Calculations on orthorhombic CsMg2Cd2As3 (space group Pmmm) (lattice fixed to that of CsMg2Zn2As3) with r²SCAN yield a calculated E_gap of 0.9 eV. Calculations on orthorhombic NiSi2P3 (space group Imm2) with GGA-PBEsol yield a heat of formation of -0.3 eV atom⁻¹. Calculations on Cd3ZnTe3S (space group Pmm2) with GGA-PBEsol yield a mean atomic volume of 30 Å³/atom. With SCAN+rVV10, we obtain for cubic AgCoP (space group F-43m) a calculated E_gap of 0.0 eV. With HSE06, we obtain for hexagonal Ti2RhPtSi2 (space group P-6m2) a mean atomic volume of 14 Å³/atom. Calculations on trigonal ordered Mg0.25Hg0.75S (space group P3m1) with LDA (remark: doubtful: the gap is so narrow that the bands may be crossed or inverted) yield a calculated min. direct gap of 0.023 eV. With HSE06, we obtain for rhombohedral GaAl3SbAs3 (space group R3m) ([1-100] axis strained uniaxially by -2.4%) a calculated min. direct gap of 1.257 eV, a ΔE vs. the undeformed cell of 4.889 meV per atom and an applied uniaxial stress (σ > 0 for tension) of -2.655 GPa. With GGA-PBEsol, we obtain for Fr2CsK3Cl6 (space group C2/m) a heat of formation of -2.0 eV atom⁻¹. With r2SCAN+SOC, we obtain for monoclinic MgSc2HfN4 (space group P2/m) ([100] axis strained uniaxially by +3%) (remark: doubtful: the gap is so narrow that the bands may be crossed or inverted) a calculated min. direct gap of 0.082 eV. With SevenNet-l3i5+D3(BJ) (machine-learned potential), we obtain for Rb2In2As2O (space group C2/m) a B_0 of 23 GPa. With r²SCAN, we obtain for AgIn2AsS2 (space group I-4m2) (at 4 GPa) a minimum optical phonon frequency ω_min at the Γ point (imaginary modes negative) of 25.39 cm^-1. With GGA-PBEsol, we obtain for tetragonal CaPd2Sn (space group P4/mmm) a DOS near E_F (about ±0.2 eV) of 0.352 states/eV per atom, a Fermi velocity averaged over the Fermi surface of 6.873 10⁵ m/s, a Voigt–Reuss–Hill shear modulus of 27.60 GPa, an aggregate Young's modulus Y (VRH) of 75.73 GPa, an elastic modulus C11 of 155.1 GPa and an elastic modulus C12 of 63.69 GPa. Calculations on ZnGeO3 ilmenite ((11-20)-plane biaxial strain: +1.5%) with rigid-ion Morse (force field) yield a mean atomic volume of 10 Å³/atom. Calculations on CuInAlGa3O8 (space group R3m) with GGA-PBEsol yield a heat of formation of -1.9 eV atom⁻¹. Calculations on InAlSTe (space group Pm) (-0.5% biaxial strain in the (001) plane) with PET-OMAD-S+D3(BJ) (machine-learned potential) (remark: doubtful: it relaxed to a cell whose proportions differ from the given one's by over 8%) yield a mean atomic volume of 23 Å³/atom. Calculations on hexagonal Ti3Ir2NiAl3 (space group P-62m) ((0001)-plane biaxial strain: +3%) with MACE-MPA-0 (machine-learned potential) yield a mean atomic volume of 15 Å³/atom.